DFT results

- Cu(110) grown on GaSb(110): r2SCAN+rVV10 (remark: this method failed a lab check: work of separation) work of separation 2.11 J/m²